First-principles data

According to rMS-RPBEl, the AuPdSn₂Sr(100) surface [P4/nmm] (9.3 Å thick film) (remark: doubtful: it includes the strain energy of another functional's geometry) has a surface energy per unit area of 0.7 J m-2. According to r²SCAN+SOC, the ordered CdS₀.₂₅Se₀.₇₅(010) surface [C2/m] (3.9 Å thick film) (remark: doubtful: it includes the strain energy of another functional's geometry) has a surface energy per unit area of 0.4 J m-2. According to PET-OMat-S (machine-learned potential), the (11-20) surface of Cd3Hg2S2Te3 [R3m] (6.6 Å film) has a surface energy per unit area of 0.2 J m-2. At the WC level, the (100) surface of CsK4H5 [C2/m] (11.7 Å film) (remark: doubtful: it includes the strain energy of another functional's geometry) shows a surface energy per unit area of 0.3 J m-2. At the HSEsol level, the CoRu₂(112̄0) surface [P6̄m2] (6.6 Å thick film) (remark: doubtful: it includes the strain energy of another functional's geometry) shows a surface energy per unit area of 2.9 J m-2. According to GGA-PBEsol, the (010) surface of Hf2S3 [C2/m] (21.2 Å film) has a surface energy per unit area of 0.8 J m-2. According to PET-OMat-S+D3(BJ) (machine-learned potential), the ordered InP₀.₄As₀.₆(100) surface [I4̄m2] (6.4 Å thick film) has a surface energy per unit area of 0.7 J m-2. According to MACE-MPA-0 (machine-learned potential), the BiO₂Pr₂(101) surface [I4/mmm] (3.8 Å thick film) has a surface energy per unit area of 0.7 J m-2. According to GGA-PBEsol, the PdZn₂Zr₂(101) surface [P4/mbm] (10.0 Å thick film) has a surface energy per unit area of 1.9 J m-2. According to HSE, the Se₃TaTl(010) surface [Pnma] (3.6 Å thick film) has a surface energy per unit area of 0.2 J m-2. According to PET-OMAD-S (machine-learned potential), the NbSi₄Ti(110) surface [F222] (6.2 Å thick film) has a surface energy per unit area of 2.5 J m-2. According to rVV10+SOC, the Au₂Nb(001) surface [I4/mmm] (18.1 Å thick film) has a surface energy per unit area of 1.3 J m-2. At the r²SCAN level, the Pd₃Pt₃Rh(0001) surface [R3̄] (9.0 Å thick film) shows a surface energy per unit area of 1.7 J m-2. According to HSE, the Rh₂Sc₇Se₂(010) surface [Imm2] (7.0 Å thick film) (remark: doubtful: it includes the strain energy of another functional's geometry) has a surface energy per unit area of 1.9 J m-2. According to SevenNet-0 (machine-learned potential), the AlCoIrV(110) surface [F4̄3m] (4.2 Å thick film) has a surface energy per unit area of 2.0 J m-2. At the MS0 level, the Ag₂AuSr(112̄0) surface [R3m] (7.0 Å thick film) (remark: doubtful: it includes the strain energy of another functional's geometry) shows a surface energy per unit area of 0.8 J m-2. According to GGA-PBEsol, the Al₉NbTi₂(001) surface [Immm] (11.5 Å thick film) has a surface energy per unit area of 2.0 J m-2. At the GGA-PBEsol level, the Ni₄Pd₃(112̄0) surface [R3m] (5.2 Å thick film) shows a surface energy per unit area of 2.1 J m-2. According to HSE, the ordered Mg₂PdGa₀.₅Al₀.₅(112̄0) surface [P6̄m2] (8.8 Å thick film) (remark: doubtful: it includes the strain energy of another functional's geometry) has a surface energy per unit area of 1.2 J m-2. According to WC, the LuPo₂Tl(112̄0) surface [R3̄m] (8.8 Å thick film) (remark: doubtful: it includes the strain energy of another functional's geometry) has a surface energy per unit area of 0.5 J m-2. According to r²SCAN+rVV10, the (100) surface of Mo4Cr3 [I4/mmm] (4.5 Å film) has a surface energy per unit area of 3.7 J m-2. At the EAM (force field) level, the (0001) surface of AgCu8 [R-3] (6.3 Å film) shows a surface energy per unit area of 1.3 J m-2. According to r²SCAN+rVV10, the Au₆SiSr(101̄0) surface [R3̄m] (3.9 Å thick film) (remark: doubtful: it includes the strain energy of another functional's geometry) has a surface energy per unit area of 0.9 J m-2. According to PET-OMat-S (machine-learned potential), the Al₃Ge₂MnY₃(101̄0) surface [P6̄2m] (6.0 Å thick film) (remark: not the ground state) has a surface energy per unit area of 1.2 J m-2.